Computed values

amorphous Ga-Zn mixed oxide with a molar Ga-to-Zn ratio of 2:1, Ga atom (bonded to 4 O; 3.78 Å from the defect) at an O vacancy holding one H (charge +1; as H on metal; the missing O was bonded to 2 Ga and 2 Zn; nearest metals Ga at 1.8 Å, Zn at 2.1 Å, Ga at 2.4 Å, Zn at 2.6 Å and Ga at 3.4 Å)
functional: r²SCAN
remark: not checked against measurements; a learned potential made the glass; without the cell's charged background, about 0.2 eV higher per unit of positive charge; with the core hole its sign may differ
Ga 1s binding energy shift without final-state effects, relative to the Ga average in the defect-free film: 0.12 eV
Ga 1s binding energy shift in the initial-state approximation, relative to the same atom without the defect: 0.17 eV

a-InGaZnO4 cooled at a rate of 270 × 10¹² K/s, Ga atom (bonded to 4 O; 3.14 Å from the defect) at interstitial H (charge -1; as H on metal; nearest metals In at 1.8 Å, In at 2.8 Å, Zn at 3.1 Å, Ga at 3.1 Å and Zn at 3.3 Å)
functional: r²SCAN
remark: not checked against measurements; a learned potential made the glass; usually not the lowest form at this charge; without the cell's charged background, about 0.2 eV higher per unit of positive charge; with the core hole its sign may differ
Ga 1s binding energy shift without final-state effects, relative to the Ga average in the defect-free film: 0.07 eV
Ga 1s binding energy shift in the initial-state approximation, relative to the same atom without the defect: 0.11 eV

amorphous Ga-Zn mixed oxide with a molar Ga-to-Zn ratio of 5:1, Ga atom (bonded to 4 O; 3.07 Å from the defect) at interstitial H (charge -1; as H on metal; nearest metals Ga at 1.7 Å, Ga at 2.0 Å, Ga at 2.5 Å, Zn at 2.9 Å and Ga at 3.1 Å)
functional: r²SCAN
remark: not checked against measurements; a learned potential made the glass; usually not the lowest form at this charge; without the cell's charged background, about 0.2 eV higher per unit of positive charge; with the core hole its sign may differ
Ga 1s binding energy shift without final-state effects, relative to the Ga average in the defect-free film: 0.08 eV
Ga 1s binding energy shift in the initial-state approximation, relative to the same atom without the defect: -0.08 eV

In-Ga-Zn oxide (amorphous, 4:2:3 metal atomic ratio), Ga atom (bonded to 4 O; 2.88 Å from the defect) at an O vacancy holding two H (charge +2; as one H on metal and a hydroxyl; the missing O was bonded to 3 In; nearest metals In at 2.1 Å, In at 2.5 Å, Zn at 2.8 Å, In at 2.9 Å and Zn at 3.4 Å)
functional: r²SCAN
remark: not checked against measurements; a learned potential made the glass; without the cell's charged background, about 0.2 eV higher per unit of positive charge; with the core hole its sign may differ
Ga 1s binding energy shift without final-state effects, relative to the Ga average in the defect-free film: 0.12 eV
Ga 1s binding energy shift in the initial-state approximation, relative to the same atom without the defect: 0.03 eV

In-Ga-Zn oxide (amorphous, 1:3:2 metal atomic ratio), Ga atom (bonded to 4 O; 4.00 Å from the defect) at an O vacancy holding one H (charge -1; as H on metal; the missing O was bonded to 2 In and 1 Ga; nearest metals In at 1.4 Å, In at 1.8 Å, Ga at 2.3 Å, Zn at 3.4 Å and Zn at 3.4 Å)
functional: r²SCAN
remark: not checked against measurements; a learned potential made the glass; metals trap two of the electrons, and in HSE06 such forms are almost never as stable as charge +1; without the cell's charged background, about 0.2 eV higher per unit of positive charge; with the core hole its sign may differ
Ga 1s binding energy shift without final-state effects, relative to the Ga average in the defect-free film: -0.29 eV
Ga 1s binding energy shift in the initial-state approximation, relative to the same atom without the defect: 0.10 eV

amorphous In-Ga mixed oxide with a molar In-to-Ga ratio of 1:5, Ga atom (bonded to 4 O; 3.45 Å from the defect) at interstitial H (charge -1; as H on metal; nearest metals Ga at 1.6 Å, In at 2.5 Å, Ga at 3.0 Å, Ga at 3.2 Å and Ga at 3.5 Å)
functional: r²SCAN
remark: not checked against measurements; a learned potential made the glass; usually not the lowest form at this charge; without the cell's charged background, about 0.2 eV higher per unit of positive charge; with the core hole its sign may differ
Ga 1s binding energy shift without final-state effects, relative to the Ga average in the defect-free film: -0.06 eV
Ga 1s binding energy shift in the initial-state approximation, relative to the same atom without the defect: -0.10 eV

In-Ga-Zn oxide (amorphous, 2:1:1 metal atomic ratio), Ga atom (bonded to 4 O; 3.61 Å from the defect) at interstitial H (charge +1; as a hydroxyl; nearest metals Ga at 2.4 Å, In at 2.7 Å, In at 2.8 Å, Ga at 2.9 Å and Zn at 3.0 Å)
functional: r²SCAN
remark: not checked against measurements; a learned potential made the glass; without the cell's charged background, about 0.2 eV higher per unit of positive charge; with the core hole its sign may differ
Ga 1s binding energy shift without final-state effects, relative to the Ga average in the defect-free film: 0.27 eV
Ga 1s binding energy shift in the initial-state approximation, relative to the same atom without the defect: 0.03 eV

amorphous Ga-Zn oxide (Ga:Zn = 1:2), Ga atom (bonded to 4 O; 3.90 Å from the defect) at interstitial H (charge -1; as H on metal; nearest metals Zn at 1.6 Å, Zn at 1.8 Å, Zn at 2.8 Å, Zn at 3.2 Å and Ga at 3.3 Å)
functional: r²SCAN
remark: not checked against measurements; a learned potential made the glass; usually not the lowest form at this charge; includes a lasting rearrangement of the glass; without the cell's charged background, about 0.2 eV higher per unit of positive charge; with the core hole its sign may differ
Ga 1s binding energy shift without final-state effects, relative to the Ga average in the defect-free film: -0.30 eV
Ga 1s binding energy shift in the initial-state approximation, relative to the same atom without the defect: -0.14 eV

amorphous In-Ga oxide (In:Ga = 2:1), Ga atom (bonded to 5 O; 2.38 Å from the defect) at interstitial H (charge +1; as a hydroxyl; nearest metals Ga at 2.4 Å, In at 2.7 Å, Ga at 2.8 Å, Ga at 3.0 Å and In at 3.2 Å)
functional: r²SCAN
remark: not checked against measurements; a learned potential made the glass; without the cell's charged background, about 0.2 eV higher per unit of positive charge; with the core hole its sign may differ
Ga 1s binding energy shift without final-state effects, relative to the Ga average in the defect-free film: -0.04 eV
Ga 1s binding energy shift in the initial-state approximation, relative to the same atom without the defect: 0.10 eV

amorphous In-Ga-Zn oxide (In:Ga:Zn = 3:2:1), Ga atom (neighbours O at 1.81, 1.88, 1.88 and 1.88 Å; nearest metal Ga at 2.92 Å), defect-free, quenched sample 2
functional: r²SCAN
remark: not checked against measurements; a learned potential made the glass
Ga 1s binding energy shift without final-state effects, relative to the Ga average in the defect-free film: -0.03 eV

amorphous Ga2O3 (a-Ga2O3), Ga atom (bonded to 4 O; 2.33 Å from the defect) at an O vacancy (charge +2; the missing O was bonded to 3 Ga; nearest metals Ga at 1.9 Å, Ga at 2.1 Å, Ga at 2.3 Å, Ga at 3.0 Å and Ga at 3.1 Å)
functional: r²SCAN
remark: not checked against measurements; a learned potential made the glass; includes a lasting rearrangement of the glass; without the cell's charged background, about 0.2 eV higher per unit of positive charge; with the core hole its sign may differ
Ga 1s binding energy shift without final-state effects, relative to the Ga average in the defect-free film: 0.28 eV
Ga 1s binding energy shift in the initial-state approximation, relative to the same atom without the defect: 0.34 eV

In-Ga-Zn oxide (amorphous, 1:2:1 metal atomic ratio), Ga atom (bonded to 5 O; 4.00 Å from the defect) at interstitial H (charge +1; as a hydroxyl; nearest metals Ga at 2.3 Å, Zn at 2.4 Å, Ga at 2.5 Å, Zn at 2.7 Å and Ga at 2.9 Å)
functional: r²SCAN
remark: not checked against measurements; a learned potential made the glass; without the cell's charged background, about 0.2 eV higher per unit of positive charge; with the core hole its sign may differ
Ga 1s binding energy shift without final-state effects, relative to the Ga average in the defect-free film: -0.34 eV
Ga 1s binding energy shift in the initial-state approximation, relative to the same atom without the defect: 0.05 eV

amorphous In-Ga oxide (In:Ga = 1:1), Ga atom (bonded to 6 O; 3.69 Å from the defect) at an O vacancy holding one H (charge +1; as H on metal; the missing O was bonded to 4 In; nearest metals In at 2.2 Å, In at 2.3 Å, In at 2.4 Å, In at 2.5 Å and In at 3.7 Å)
functional: r²SCAN
remark: not checked against measurements; a learned potential made the glass; without the cell's charged background, about 0.2 eV higher per unit of positive charge; with the core hole its sign may differ
Ga 1s binding energy shift without final-state effects, relative to the Ga average in the defect-free film: -0.18 eV
Ga 1s binding energy shift in the initial-state approximation, relative to the same atom without the defect: -0.01 eV

amorphous In-Ga-Zn oxide (In:Ga:Zn = 2:3:1), Ga atom (bonded to 5 O; 2.73 Å from the defect) at an O vacancy (charge 0; the missing O was bonded to 1 In and 2 Ga; nearest metals Ga at 1.5 Å, Ga at 1.5 Å, In at 2.3 Å, Ga at 2.7 Å and Ga at 3.5 Å)
functional: r²SCAN
remark: not checked against measurements; a learned potential made the glass; with the core hole its sign may differ
Ga 1s binding energy shift without final-state effects, relative to the Ga average in the defect-free film: -0.10 eV
Ga 1s binding energy shift in the initial-state approximation, relative to the same atom without the defect: -0.12 eV

amorphous In-Ga-Zn oxide (In:Ga:Zn = 1:1:2), Ga atom (bonded to 4 O; 3.91 Å from the defect) at interstitial H (charge +1; as a hydroxyl; nearest metals In at 2.5 Å, Zn at 2.5 Å, In at 2.7 Å, In at 2.7 Å and Zn at 2.7 Å)
functional: r²SCAN
remark: not checked against measurements; a learned potential made the glass; without the cell's charged background, about 0.2 eV higher per unit of positive charge; with the core hole its sign may differ
Ga 1s binding energy shift without final-state effects, relative to the Ga average in the defect-free film: -0.29 eV
Ga 1s binding energy shift in the initial-state approximation, relative to the same atom without the defect: 0.13 eV

amorphous Ga-Zn oxide (Ga:Zn = 1:1), Ga atom (bonded to 4 O; 3.24 Å from the defect) at an O vacancy (charge +2; the missing O was bonded to 1 Ga and 3 Zn; nearest metals Zn at 2.0 Å, Zn at 2.3 Å, Zn at 2.5 Å, Ga at 3.2 Å and Ga at 3.2 Å)
functional: r²SCAN
remark: not checked against measurements; a learned potential made the glass; includes a lasting rearrangement of the glass; without the cell's charged background, about 0.2 eV higher per unit of positive charge; with the core hole its sign may differ
Ga 1s binding energy shift without final-state effects, relative to the Ga average in the defect-free film: 0.32 eV
Ga 1s binding energy shift in the initial-state approximation, relative to the same atom without the defect: 0.57 eV